According to PBEsol, 4H-zinc(II) sulfide (P6_3mc) (initially P63mc) has a computed band gap of 2.12 eV. Experimentally, it has a band gap of 3.85 eV (4H).